Calculated properties

crystal & space group & case & theory & remark & result \\
\hline
hydroxylated hexagonal La2O3(0001), with 10.0 OH per nm² & - & C atom (in C6H18N3Zr; bonded to 3 H and N; one of 6 alike) of the adsorbed product of the step O-H* + Zr(NMe2)4 → O-Zr(NMe2)3* + HNMe2, coverage 0.83 per nm² & PBEsol ΔSCF on r2SCAN+rVV10 geometries & not checked against measurements; one of several forms of this termination; the surface is metastable, as it has a lower form; the product may have lower forms; a little less sure, as it converged slowly & carbon 1s core-level binding-energy shift relative to gas-phase TDMAZ C bonded to 3 H and N, averaged over 8 atoms -1.97 eV \\
SnO2 (P42/mnm) with I on 1.04% of the O sites (5.7×10²⁰ cm⁻³) & - & periodic array of neutral dopants, at the undoped r2SCAN lattice, site symmetry m, no spin-orbit coupling & LAK on r2SCAN geometries & not checked against measurements; another form is close in energy, and other methods may prefer it & energy shift upon doping of the lowest component of the split valence band maximum -0.094 eV; spectral weight of the lowest sublevel of the split valence band edge 15 %; shift of the second-lowest VBM sublevel (doped − undoped) -0.049 eV; spectral weight in the next-to-lowest level arising from valence band edge splitting 63 %; shift upon doping of the third-lowest split VB-edge level 0.186 eV; percentage spectral weight of the third-lowest split VBM level 14 % \\
amorphous 1:1:2 indium-gallium-zinc oxide & - & Ga atom (neighbours O at 1.86, 1.90, 1.94, 2.05 and 2.07 Å; nearest metal Ga at 2.77 Å; 2.53 Å from the defect) at interstitial H (charge +1; as a hydroxyl; nearest metals Ga at 2.5 Å, In at 2.6 Å, In at 2.7 Å, Ga at 2.9 Å and Zn at 3.0 Å) & HSE06 ΔSCF on r2SCAN geometries & not checked against measurements; a learned potential made the glass; without the cell's charged background, about 0.2 eV higher per unit of positive charge & core-electron binding energy shift ΔCEBE of Ga 2p from the Ga mean in the defect-free film 0.32 eV \\
AsGa & F-43m, #216 & Ga-site Sn at the Ga-core Frank partial dislocation of vacancy character, (111) stacking fault bounded by a 1/3⟨111⟩ partial running along ⟨110⟩, minimum-energy core found, linear defect density 1 per 16.0 Å & HSE06 on r2SCAN geometries & the same calculation in r2SCAN missed its lab check in Si; includes the potential of a charged line, which depends on the cell & binding energy to the dislocation (positive = attractive) at a Fermi level 0.1 eV above the VBM 0.43 eV; binding energy to the dislocation (positive = attractive) at a Fermi level 1.22 eV above the VBM 1.04 eV \\
fluorinated alpha-Al2O3(0001), 15.3 F/nm² & - & ligand transfer F* + BI3 → I* + BFI2, which hands I to a top Al atom (originally bonded to 3 O and 3 F), 1.37 nm^2 surface supercell & transition-state theory on HSE06-D3(BJ)//r2SCAN+rVV10 & r2SCAN+rVV10 missed its lab check on barriers; a surface atom is also pulled from its site & log10 of the rate per vacant site in s⁻¹ for barrier crossing from the gas phase, 1 Torr and 150 °C -26.7; log10 of the rate per vacant site in s⁻¹ for barrier crossing from the gas phase, 1 Torr and 250 °C -21.4; log10 of the rate per vacant site in s⁻¹ for barrier crossing from the gas phase, 1 Torr and 350 °C -17.8; log10 of the rate coefficient in s⁻¹ for crossing the activation barrier from the adsorbed state, 150 °C -21.2; log10 of the rate coefficient in s⁻¹ for crossing the activation barrier from the adsorbed state, 250 °C -14.7; log10 of the rate coefficient in s⁻¹ for crossing the activation barrier from the adsorbed state, 350 °C -10.3 \\
monoclinic HfO2 & - & Lu-Ta pair (Lu_Hf–Ta_Hf), defect charge +1, electron spin 1/2, point symmetry ~C1 & HSE06 & - & total hafnium spin population -0.03 electrons; total lutetium spin population 0.00 electrons; total oxygen spin population 1.04 electrons; total tantalum spin population 0.00 electrons \\
SiFCH3(a) → SiCH3(a) + F(a) on the Si-terminated (110) face of Mo5Si3 & - & - & harmonic transition-state theory on r2SCAN+rVV10//rev-vdW-DF2 & the same calculation in rev-vdW-DF2 missed its lab check on barriers & log10(kf/s⁻¹) at 200 °C 4.0; log10(kf/s⁻¹) at 300 °C 5.5; log10(kf/s⁻¹) at 400 °C 6.6; log10 of the reverse rate coefficient in s⁻¹ per surface site at 300 °C, for unit coverages of the reacting species 7.7 \\
short-circuited Mo(110)/Hf0.5Zr0.5O2(001)/Mo(110) capacitor with a polar Pca2_1 film & - & 8 cation planes thick, ordered alloy, bcc Mo strained to fit the film, abrupt single-domain model, polarization counted from cubic fluorite, with 1/2 O removed and 1/2 N added for each outermost cation at its top interface, at the bottom electrode & PBEsol with a finer k-mesh on r2SCAN+rVV10 geometries & the same calculation in r2SCAN+rVV10 missed its lab check; includes any change in the interface's bonding & change in electron Schottky barrier height on polarization reversal (P away from minus toward the electrode) 0.04 eV \\
AlN(0001) at 3 F per 4 top-layer Al, in which 2.0 N atoms per nm² have each been replaced by 3 F & - & reaction N(surface) + 3 HF(g) → 3 F(surface) + NH3(g), 1.00 nm^2 surface supercell & (RPA+rSE)@PBEsol//r2SCAN+rVV10 & not checked against measurements; a rebuilt layer, which a real surface needn't reach; the polar slab has an unscreened field & mean ΔE_rxn from zero up to this coverage -4.51 eV \\
Si(111), with one CH3 on each top Si atom & - & etch step (*Si)3Si(CH3) + HCl(g) → (*Si)3SiCl + CH4(g) (HCl replacing CH3), 1.15 nm² cell & HSE06-D3(BJ)//r2SCAN+rVV10 & its k-points omit Γ, so the gap may be too wide & lowest unoccupied energy level of the slab relative to vacuum after the reaction step and removal of any gaseous product -2.85 eV \\
hydroxylated β-Ga2O3(010), with 5.8 terminal OH and 5.8 bridging OH per nm² & - & reaction O-GaEt2* + N2O → O-GaEt(OEt)* + N2 (oxidant's insertion; following O-H* + GaEt3 → O-GaEt2* + C2H6; the grafted Ga is bonded to one O and one OH of the surface), 1.37 nm² cell & r2SCAN+rVV10 & not checked against measurements & E_ads before reaction (negative = bound) -0.42 eV; net reaction energy including product desorption, from separated reactants to separated products -3.21 eV; energy change from the separated reactants to the separated products, at the energetically preferred site found -3.73 eV; reaction energy ΔE, separated reactants → adsorbed products (before desorption) -3.42 eV; product desorption energy 0.22 eV \\
amorphous In-Zn oxide (In:Zn = 1:1) & - & Zn atom (bonded to 4 O at 1.86 to 2.22 Å), defect-free, quenched sample 6 & r2SCAN with semicore states & such values missed their lab check; a learned potential made the glass & C_Q(⁶⁷Zn) 34.4 MHz \\
zircon-type HfO4Si & - & Ti-vacancy pair (Ti_Hf–V_Si), charge -3, spin 1/2, about Cs symmetry, nucleus: O with 2 Hf at 2.05 to 2.12 Å and 1 O at 2.21 Å, with the most spin & r2SCAN on HSE06 geometries & in a test radical the isotropic part was over 25% off the all-electron value & a_iso(¹⁷O) -116 MHz; ¹⁷O dipolar hyperfine coupling T (A∥ = a_iso + 2T) -128 MHz \\
amorphous InGaZnO4 (cooled at 3 K/ps) & - & metal with the most spin at an O vacancy holding one H (charge 0; with one electron trapped on metals) & r²SCAN & not checked against measurements; a learned potential made the glass; this method's Ga and In couplings were 30 to 70% too small in two measured radicals; the isotropic part lacks core polarization; such forms are almost never the stable ones; most sites may ionize in a larger cell; some sites have a separate and much higher structure than the next lower charge's & ⟨A_iso(⁶⁹Ga)⟩ over 7 sites where that is Ga 1847 MHz; minimum ⁶⁹Ga A_iso over 7 sites where that is Ga 1235 MHz; highest isotropic hyperfine constant a_iso for ⁶⁹Ga of 7 sites where that is Ga 3831 MHz; scatter (1σ) of the isotropic ⁶⁹Ga hyperfine coupling over 7 sites where that is Ga 913 MHz \\
4H-SiC & P63mc & Al on Si's site next to Sc on Si's site, in its lowest form at each charge & HSE06 & the spin is unsure; not checked against measurements & thermodynamic transition level ε(0/-1) relative to the valence band maximum at a hydrostatic volumetric strain of -1.5% 0.363 eV; thermodynamic transition level ε(0/-1) relative to the valence band maximum at a hydrostatic volumetric strain of +1.5% 0.340 eV; CTL (0/-1) referenced to the valence band edge, -2% in-plane biaxial strain on (001) 0.307 eV; CTL (0/-1) referenced to the valence band edge, +2% in-plane biaxial strain on (001) 0.237 eV; (0/-1) charge transition level above the VBM at -1% strain under uniaxial stress along [100], most favorable defect orientation 0.292 eV; (0/-1) charge transition level above the VBM at +1% strain under uniaxial stress along [100], most favorable defect orientation 0.310 eV \\
F-43m GaP host with indium incorporated at 3.12% of the gallium lattice positions (7.7×10²⁰ cm⁻³) & - & neutral dopants in a periodic supercell, undoped r2SCAN lattice parameters, without SOC & LAK on r2SCAN geometries & not checked against measurements & VBM energy of the doped crystal relative to the pristine VBM, after alignment at the host cores 0.015 eV; unfolded spectral weight of the valence band maximum 99 %; VBM weight on In 1.3 %; host-core-aligned shift of the conduction band minimum (CBM) with doping 0.021 eV; conduction-band-edge spectral weight after doping 97 %; proportion of the CBM wavefunction residing on In 1.8 % \\
polar orthorhombic (Pca21) HfO2 with Al on 12.5% of the cation sites, Si on 6.25% of the cation sites and compensating vacancies on 3.12% of the O sites & - & stress-free, one quasi-random Hf26Al4Si2O62 cell, lowest unconstrained path found for polarization reversal in 32 formula units & HSE06 on r2SCAN+rVV10 geometries & the saddle is unconfirmed & calculated Eg (at the transition state) 5.22 eV \\
beta-Si3N4 & P63/m & C on Si's site next to Ti on Si's site, charge +1, spin 1/2, about C1 symmetry, nucleus: N with 2 Si at 1.72 Å and 1 Ti at 1.88 Å, 2.77 Å from the atom with the most spin & r2SCAN on HSE06 geometries & in a test radical the isotropic part was over 25% off the all-electron value & ¹⁴N isotropic hyperfine coupling constant 9.28 MHz; ¹⁴N anisotropic hyperfine constant b (A∥ = a + 2b) 4.78 MHz \\
H_i defect in amorphous In-Ga-Zn oxide, cation ratio In:Ga:Zn = 10:1:1 & - & realization no. 4 of the 177-atom cell, electron chemical potential at the CBM, atomic reference ½H2 & HSE06 & a learned potential made the glass; the activation energy is too high, to judge by measurements & combined formation (lowest) and long-range migration energy, E_f + Eb, in the +1 charge state -0.17 eV \\
amorphous SiO2 with 4.1 OH per nm² & - & etch step (*O)2SiF2 + Cl2(g) → (*O)SiClF2 + *OCl (Cl2 breaking the Si-O back bond; once the site has reacted with 1 HF), at the Si that starts bonded to F at 1.57, F at 1.58, O at 1.60 and O at 1.61 Å, whose 1.60 Å bond breaks, 1.45 nm² cell & transition-state theory on rev-vdW-DF2//r2SCAN+rVV10 & r2SCAN+rVV10 missed its lab check on barriers; a higher saddle may lie on the way; a lower path may exist; a spin crossing wasn't calculated; one patch of a glass that a learned potential made; one site of one small amorphous model; the surface is metastable, as it has a lower form & base-10 logarithm of the reaction rate in s⁻¹ per unoccupied site, starting from the gaseous reactant at 1 Torr and 25 °C -42.6; base-10 logarithm of the reaction rate in s⁻¹ per unoccupied site, starting from the gaseous reactant at 1 Torr and 250 °C -23.4; base-10 logarithm of the reaction rate in s⁻¹ per unoccupied site, starting from the gaseous reactant at 1 Torr and 600 °C -13.0; log₁₀[k(25 °C)/s⁻¹] for reaction from the adsorbed complex -39.7; log₁₀[k(250 °C)/s⁻¹] for reaction from the adsorbed complex -17.5; log₁₀[k(600 °C)/s⁻¹] for reaction from the adsorbed complex -5.6 \\
HfO2/SiO2 on Si0.75Ge0.25(001) strained to Si & - & O atom (bonded to 2 Si at 1.66 to 1.67 Å with an angle of 166°; 3.3 Å from the defect's centre; 2.8 Å into the amorphous SiO2 from the Si0.75Ge0.25/SiO2 interface at the channel's lower face) at a Si dangling bond (backed by two Ge and one Si) with Sb in place of the Si (charge 0; 0.2 Å into the Si0.75Ge0.25 from the Si0.75Ge0.25/SiO2 interface at the channel's lower face) in a stack & r2SCAN ΔSCF on HSE06 geometries & atoms' shifts narrowly missed their lab check; one small model of the interface; the alloy is an ordered stand-in & defect-induced shift in the O 1s binding energy of the same atom -0.14 eV \\
amorphous In-Ga-Zn oxide (In:Ga:Zn = 2:3:1) & - & O atom (bonded to 2 Ga and 2 Zn; 2.64 Å from the defect) at an O vacancy holding one H (charge -1; as H on metal; the missing O was bonded to 1 In and 2 Ga; nearest metals In at 1.8 Å, Ga at 1.8 Å, Ga at 2.4 Å, Zn at 2.8 Å and In at 2.9 Å) & r²SCAN & such values missed their lab check; a learned potential made the glass; metals trap two of the electrons, and in HSE06 such forms are almost never as stable as charge +1 & NQCC C_Q for ¹⁷O 2.29 MHz; ηQ 0.52 \\
wurtzite ZnO & P63mc & Ag on Zn's site next to a vacancy of O, net spin 1 μB at charge 0 and 0 μB at charge -1 & HISS & one charge is never the lowest (negative U); such barriers missed their lab check, and real ones can be far lower & classical thermal barrier for electron capture from the 1D configuration-coordinate model, starting charge state 0 0.02 eV; Marcus activation energy for electron capture by the defect in charge state 0 0.02 eV; classical hole trapping barrier from configuration-coordinate potential energy curves, defect charge -1 before capture 0.63 eV; Marcus barrier for hole capture in charge state -1 0.43 eV \\
zinc-blende BN & - & Si-vacancy pair (Si_B–V_B), charge -1, spin 1/2, about Cs symmetry, nucleus: B with 4 N at 1.52 to 1.59 Å, 1.52 Å from the atom with the most spin & HSE06 & in a test radical the isotropic part was over 25% off the all-electron value & boron-11 hyperfine tensor eigenvalue closest to zero -14.0 MHz; intermediate-magnitude principal value of the ¹¹B hyperfine tensor -22.9 MHz; boron-11 HFC principal value (largest in magnitude) -23.6 MHz; core spin-polarisation contribution to the ¹¹B Fermi contact term 2.24 MHz \\